Calculated properties

Compound  System  Method  Result
the gas-phase ligand exchange RhF6 + AlH3 → RhHF5 + AlH2F  -  ωB97X-D3(BJ)  Rh-F distance (reacting bond in the first reactant) 1.81 Å; Rh-F Mayer bond order (reacting bond in the first reactant) 0.90; Hirshfeld charge on the Rh in the first reactant 1.05 e; Al-H distance (reacting bond in the second reactant) 1.59 Å; Al-H Mayer bond order (reacting bond in the second reactant) 0.95; Hirshfeld charge on the Al in the second reactant 0.49 e
reactant-side complex (gas-phase ligand exchange, RhF6 + Al(CH3)2Cl → RhClF5 + Al(CH3)2F)  quartet  ωB97X-D3(BJ)  Rh-F distance (bond that the reaction breaks) 2.00 Å; Rh-F Mayer bond order (bond that the reaction breaks) 0.42; Al-Cl distance (bond that the reaction breaks) 2.10 Å; Al-Cl Mayer bond order (bond that the reaction breaks) 1.18; Rh-Cl distance (bond that the reaction forms) 4.24 Å; Rh-Cl Mayer bond order (bond that the reaction forms) 0.00
the product complex of the gas-phase abstraction RhF6 + H → RhF5 + HF  triplet  ωB97X-D3(BJ)  Rh-F distance (bond that the reaction breaks) 2.17 Å; Rh-F Mayer bond order (bond that the reaction breaks) 0.31; H-F distance (bond that the reaction forms) 0.95 Å; H-F Mayer bond order (bond that the reaction forms) 0.89
gaseous RhF(CO)2⁺  doublet, cation of: dicarbonylfluororhodium  ωB97X-D3(BJ)  Rh-F distance 1.851 Å; shortest Rh-C distance (center to ligand) 1.899 Å; longest Rh-C distance (center to ligand) 1.994 Å; C-Rh-C angle 92 degrees; smallest C-Rh-F angle 96 degrees; largest C-Rh-F angle 173 degrees